DFT results

We ran DSH on SrNi2ZnF8 (Cmmm) and found that its calculated largest spacing between adjacent energy levels near the Fermi level is 9.704 eV, its calculated energy separation between the highest filled and lowest empty states is 9.704 eV and its max. atomic spin moment ms is 1.879 μ_B.

We ran DFT (PBEsol) on rhombohedral K2SrSnBr6 (R3, No. 146) and found that its calculated largest spacing between adjacent energy levels near the Fermi level is 3.272 eV and its calculated energy separation between the highest filled and lowest empty states is 3.272 eV.

We ran HSE06 hybrid DFT on monoclinic ordered Ba0.5Sr0.25Ca0.25O (P2/m, No. 10) and found that its calculated largest spacing between adjacent energy levels near the Fermi level is 3.753 eV and its calculated energy separation between the highest filled and lowest empty states is 3.753 eV.

When CaAgSeCl (R-3m) is calculated with r²SCAN+D3(BJ), the calculated largest spacing between adjacent energy levels near the Fermi level is 2.094 eV and the calculated energy separation between the highest filled and lowest empty states is 2.094 eV.